Simulation summary

According to HSE06, on the structure from r²SCAN+D4, of the electrons alone, at long wavelengths, GeSe (space group Cmc21) has a HSE06 birefringence of 0.417 and a refractive index from the HSE06 hybrid functional of 3.391. When GeSe (Pnma) is measured, the refractive index is 4.25 (at 589 nm).